the first intermediate in the aqueous cleavage of the Si-Ge bond of SiF3-Ge(GeH3)3 (a cluster model of SiGe) by water, 3 further explicit waters, in pure water, associative path; at this point: adduct; B3LYP-D4/C-PCM; Si-Ge distance (bond to the leaving group) 2.393 Å; Si-O distance (new bond) 1.695 Å; angle between the new bond and the bond to the leaving group 124 degrees
first transition state for Si-Ge bond breaking in aqueous etching of SiGe (cluster model Si(GeH3)2(OH)-GeH3, H2O attack assisted by NH3), 3 further explicit waters, etchant at 1 mol/L, direct path with no adduct; at this point: Si-O forms, Si-Ge breaks and H transfer; B3LYP-D4/C-PCM; Si-Ge distance (bond to the leaving group) 2.585 Å; magnitude of the imaginary frequency 688 cm-1; Si-O distance (forming bond) 1.896 Å; angle between the forming bond and the bond to the leaving group 180 degrees